H-covered Ru(0001) (1 ML, fcc sites), reaction Ru(tmm)(CO)3 → Ru(tmm)(CO)2* + CO* (Ru(tmm)(CO)3 = tricarbonyl(trimethylenemethane)ruthenium), 1.01 nm² surface unit cell by rev-vdW-DF2//r2SCAN+rVV10 (remark: r2SCAN+rVV10 missed its lab check on barriers) → activation barrier from the adsorbed state 1.37 eV, apparent barrier (transition state vs. separated reactants) 0.96 eV
4H-SiC(0001), with one H on each top Si atom, reaction Ru(PhEt)(Et-chd) → Ru(PhEt)* + Et-chd (Ru(PhEt)(Et-chd) = (1-ethyl-1,4-cyclohexadiene)(ethylbenzene)ruthenium), 0.98 nm² cell by r2SCAN+rVV10 (remark: this method missed its lab check on barriers; a lower path may exist; a structure isn't fully relaxed; crowded by its periodic images; on the hexagonally stacked one of this polytype's two terraces; the saddle may be that of another motion) → activation barrier from the adsorbed state 1.77 eV, apparent barrier (transition state vs. separated reactants) 1.05 eV
amorphous SiO2 with 4.1 F per nm², reaction F* + Hf(MeCp)2Me(OMe) → Me* + Hf(MeCp)2F(OMe) (Hf(MeCp)2Me(OMe) = methoxo(methyl)bis(methylcyclopentadienyl)hafnium), 1.45 nm² cell by HSE06-D3(BJ)//r2SCAN+rVV10 (remark: r2SCAN+rVV10 missed its lab check on barriers; a lower path may exist; one patch of a glass that a learned potential made; the adsorbed molecule has a nearly broken bond; the slab has a lower form) → activation barrier from the adsorbed state 1.21 eV
bare Co(0001) surface, reaction Hf(OiPr)4 → C12H27HfO4* + H* (by C-H scission; Hf(OiPr)4 = tetraisopropoxohafnium), 1.47 nm² surface unit cell by RPBE//r2SCAN+rVV10 (remark: r2SCAN+rVV10 missed its lab check on barriers) → activation barrier from the adsorbed state 1.00 eV, apparent barrier (transition state vs. separated reactants) 2.13 eV
bare Cu(111) surface, reaction Ru(PhEt)(Et-chd) → RuC8H12* + C8H10* (Ru(PhEt)(Et-chd) = (1-ethyl-1,4-cyclohexadiene)(ethylbenzene)ruthenium), 1.48 nm² surface unit cell by optB88-vdW//r2SCAN+rVV10 (remark: r2SCAN+rVV10 missed its lab check on barriers; an approximate top, which may be no true saddle) → activation barrier from the adsorbed state 0.78 eV, apparent barrier (transition state vs. separated reactants) -0.33 eV
bare TiN(100), reaction C5H9O2* + H2 → tBuCOOH + H* at a full inhibitor layer of pivalic acid (bound by tBuCOOH → C5H9O2* + ½ H2; 3.9 per nm²), 1.78 nm² cell by RPBE//r2SCAN+rVV10 (remark: r2SCAN+rVV10 missed its lab check on layers' densities and losses; a higher saddle may lie on the way; the reference surface relaxed to a lower form) → activation barrier from the adsorbed state 1.66 eV, apparent barrier (transition state vs. separated reactants) 1.87 eV
amorphous Al2O3 with 7.2 OH per nm², reaction Si2H6 → SiH2(SiH3)* + H* (with one of the surface's OH pulled off it and onto the Si, so that the unit has no bond to the surface), 1.11 nm² cell by optB88-vdW//r2SCAN+rVV10 (remark: r2SCAN+rVV10 missed its lab check on barriers; a lower path may exist; includes a surface proton's move; one patch of a glass that a learned potential made; the saddle may be that of another motion; the slab has a lower form) → activation barrier from the adsorbed state 1.52 eV
aminated m-HfO2(001) (3.8 μ-NH2 and 3.8 μ-OH per nm²), reaction O-H* + MoOCl4 → O-MoOCl3* + HCl, 1.06 nm² surface unit cell by rev-vdW-DF2//r2SCAN+rVV10 (remark: r2SCAN+rVV10 missed its lab check on barriers; a higher saddle may lie on the way; an unconfirmed saddle; the slab has a lower form) → activation barrier from the adsorbed state 0.24 eV, apparent barrier (transition state vs. separated reactants) -0.72 eV
Cu2O(100) with 5.6 bridging OH per nm² (a model of copper's native oxide), carrying the product of O-H* + Mo(NtBu)2(NMe2)2 → O-Mo(NtBu)2(NMe2)* + HNMe2, reaction Mo(NtBu)2(NMe2)* + H2 → MoH(NtBu)(NHtBu)(NMe2)*, 1.43 nm² surface unit cell by r2SCAN+rVV10 (remark: not checked against measurements; a higher saddle may lie on the way) → activation barrier from the adsorbed state 0.75 eV, apparent barrier (transition state vs. separated reactants) 0.65 eV
clean TiC(100), reaction Hf(NMe2)4 → C8H23HfN4* + H* (by C-H scission; Hf(NMe2)4 = tetrakis(dimethylamido)hafnium) at a full inhibitor layer of butanethiol (bound by BuSH → C4H9S* + H*; 2.5 per nm²), less one molecule per cell,, 1.21 nm² surface unit cell by rev-vdW-DF2//r2SCAN+rVV10 (remark: not checked against measurements; crowded by its periodic images) → activation barrier from the adsorbed state 1.99 eV
bare W(110) surface, reaction Mo(C6H6)2 → C12H11Mo* + H* (by C-H scission) at a full inhibitor layer of acetylacetone (enol) (bound by Hacac → C5H7O2* + ½ H2; 2.7 per nm²), 1.48 nm² surface unit cell by r2SCAN+rVV10 (remark: not checked against measurements; an unconfirmed saddle; the top may be a constrained point on the way into the layer) → activation barrier from the adsorbed state 3.19 eV
model native oxide of Mo: a-MoO3, 4.1 OH nm⁻², reaction O-H* + Ru(tmm)(CO)3 → O-Ru(CO)3(tmm·H)* (Ru(tmm)(CO)3 = tricarbonyl(trimethylenemethane)ruthenium) at a full inhibitor layer of butylphosphonic acid (bound by BuPO3H2 + OH* → PC4H10O3* + H2O; 3.4 per nm²), less one molecule per cell,, 1.46 nm² surface unit cell by HSE06-D3(BJ)//r2SCAN+rVV10 (remark: not checked against measurements; a structure isn't fully relaxed; from a constrained structure, not a true saddle; one patch of a glass that a learned potential made; the reference layer relaxed to a lower form) → activation barrier from the adsorbed state 1.65 eV
distorted bare cubic TaN(100) surface, reaction Hacac → acac* + H* (by O-H scission, with the H going to the surface's N; Hacac = acetylacetone (enol)), 1.54 nm² surface unit cell by r2SCAN+rVV10 (remark: this method missed its lab check on barriers; a lower path may exist; a structure isn't fully relaxed; its electronic state is in doubt; the ideal slab's distortion is peculiar to this cell) → activation barrier from the adsorbed state 1.45 eV, apparent barrier (transition state vs. separated reactants) -2.02 eV
model Ru native oxide: disordered RuO2 overlayer on Ru(0001), 3.8 OH per nm², reaction O-H* + Mo(NMe2)4 → O-Mo(NMe2)3* + HNMe2 (Mo(NMe2)4 = tetrakis(dimethylamido)molybdenum), 1.57 nm² surface unit cell by rev-vdW-DF2//r2SCAN+rVV10 (remark: r2SCAN+rVV10 missed its lab check on barriers; a lower path may exist; includes a change of the surface's moments; includes a rearrangement of the surface; its electronic state is in doubt; one patch of a glass that a learned potential made) → activation barrier from the adsorbed state -0.10 eV
a-InGaZnO4 with a surface OH coverage of 6.9 per nm², reaction O-H* + MoOCl4 → O-MoOCl3* + HCl, 1.16 nm² surface unit cell by ωB97M-V//r2SCAN+rVV10 (remark: r2SCAN+rVV10 missed its lab check on barriers; a higher saddle may lie on the way; an unconfirmed saddle; includes a rearrangement of the surface; one patch of a glass that a learned potential made; the adsorbed molecule has a nearly broken bond; the slab has a lower form) → activation barrier from the adsorbed state 1.92 eV
Si(100)-2×1:H, with a single H on every dimer atom, reaction Si-H* + MoO2(acac)2 → Si-MoO2(acac)* + Hacac (MoO2(acac)2 = bis(acetylacetonato)dioxomolybdenum), 2.36 nm² surface unit cell by HSE06-D3(BJ)//r2SCAN+rVV10 (remark: r2SCAN+rVV10 missed its lab check on barriers) → activation barrier from the adsorbed state 2.17 eV, apparent barrier (transition state vs. separated reactants) 1.15 eV
clean C54-TiSi2(001) surface, reaction Ru(EtCp)(dmpd) → Ru(EtCp)* + dmpd* (Ru(EtCp)(dmpd) = (2,4-dimethylpentadienyl)(ethylcyclopentadienyl)ruthenium), 1.57 nm² surface unit cell by r2SCAN+rVV10 (remark: this method missed its lab check on barriers; a higher saddle may lie on the way; the adsorbed molecule has a nearly broken bond; the saddle may be that of another motion; the slab has a lower form) → activation barrier from the adsorbed state 0.73 eV
bare Pt(111) surface, reaction MoO2(acac)2 → MoO(acac)2* + O* (MoO2(acac)2 = bis(acetylacetonato)dioxomolybdenum), 1.67 nm² surface unit cell by optB88-vdW//r2SCAN+rVV10 (remark: r2SCAN+rVV10 missed its lab check on barriers; a higher saddle may lie on the way; an unconfirmed saddle; its electronic state is in doubt) → activation barrier from the adsorbed state 1.04 eV, apparent barrier (transition state vs. separated reactants) -0.68 eV
amorphous Ta2O5 with 4.7 OH per nm², carrying the product of O-H* + RuCp2 → O-Ru(C5H5)* + CpH, reaction Ru(C5H5)* + H2 → RuH(C5H5)* + H* (with that H on an atom that held the fragment), 1.27 nm² cell by rev-vdW-DF2//r2SCAN+rVV10 (remark: not checked against measurements; a bond of the adsorbed molecule is much longer than in the gas; one patch of a glass that a learned potential made; the adsorbed and transition states count from slightly different forms of the surface; the slab has a lower form) → activation barrier from the adsorbed state 1.15 eV
a-TiO2 (4.1 OH nm⁻²) bearing O-Ru(cymene)(chd·H)* from O-H* + Ru(cymene)(chd) → O-Ru(cymene)(chd·H)*, reaction Ru(cymene)(chd·H)* + H2 → Ru(chd·H)(H2)* + cymene (with the co-reactant's H-H bond parted), 1.46 nm² surface unit cell by HSE06-D3(BJ)//r2SCAN+rVV10 (remark: not checked against measurements; a lower path may exist; an approximate top, which may be no true saddle; one patch of a glass that a learned potential made) → activation barrier from the adsorbed state 1.71 eV, apparent barrier (transition state vs. separated reactants) 1.60 eV
bare Mo(110) surface, reaction Ru(acac)2(CO)2 → C12H13O6Ru* + H* (by C-H scission; Ru(acac)2(CO)2 = bis(acetylacetonato)dicarbonylruthenium), 1.54 nm² surface unit cell by optB88-vdW//r2SCAN+rVV10 (remark: r2SCAN+rVV10 missed its lab check on barriers; a lower path may exist; the adsorbed molecule has a nearly broken bond) → activation barrier from the adsorbed state 0.55 eV
hydroxylated rutile-type SnO2(110) with 4.7 μ1-OH and 4.7 μ2-OH per nm², reaction O-H* + RuCp2 → O-Ru(C5H5)* + CpH (RuCp2 = bis(cyclopentadienyl)ruthenium), 1.29 nm² surface unit cell by r2SCAN+rVV10 (remark: this method missed its lab check on barriers; an electron probably moves on adsorption; other bonds change too; sensitive to the slab's thickness) → activation barrier from the adsorbed state 1.71 eV
β-Si3N4(0001) with 6.0 OH and 6.0 NH per nm², carrying the product of O-H* + Ru(PhEt)(Et-chd) → O-Ru(PhEt)(Et-chd·H)*, reaction Ru(PhEt)(Et-chd·H)* + H2 → Ru(Et-chd·H)(H2)* + PhEt (with further changes of bonds), 1.50 nm² surface unit cell by ωB97M-V//r2SCAN+rVV10 (remark: not checked against measurements; a lower path may exist; from a constrained structure, not a true saddle; the ligand could probably leave far faster unaided; the slab has a lower form) → activation barrier from the adsorbed state 1.07 eV, apparent barrier (transition state vs. separated reactants) 0.98 eV
Si0.5Ge0.5(100)-(2×1), with one H on each dimer atom, reaction Ge-H* + Ru(dmbd)(CO)3 → Ge-Ru(CO)3(dmbd·H)* (Ru(dmbd)(CO)3 = tricarbonyl(2,3-dimethylbutadiene)ruthenium), 1.22 nm² cell by HSE06-D3(BJ)//r2SCAN+rVV10 (remark: r2SCAN+rVV10 missed its lab check on barriers; one random arrangement of the alloy; the saddle may be that of another motion) → activation barrier from the adsorbed state 1.38 eV, apparent barrier (transition state vs. separated reactants) 0.68 eV
GaN(0001) fully covered by OH and H2O in a 3:1 ratio, one per top Ga site, reaction Mo(CO)6 → Mo(CO)5* + CO, 1.05 nm² surface unit cell by rev-vdW-DF2//r2SCAN+rVV10 (remark: r2SCAN+rVV10 missed its lab check on barriers; the polar slab has an unscreened field; the slab has a lower form) → activation barrier from the adsorbed state 1.44 eV, apparent barrier (transition state vs. separated reactants) 1.11 eV
La2O3(0001) (hexagonal, hydroxylated, 10.0 OH/nm²), reaction Ru(tmm)(CO)3 → RuC7H6O3* (in which the surface's O-H bond parts; Ru(tmm)(CO)3 = tricarbonyl(trimethylenemethane)ruthenium), 1.20 nm² surface unit cell by ωB97M-V//r2SCAN+rVV10 (remark: r2SCAN+rVV10 missed its lab check on barriers; includes a rearrangement of the surface; the slab has a lower form; the surface has many forms, and lower ones may exist) → activation barrier from the adsorbed state 0.75 eV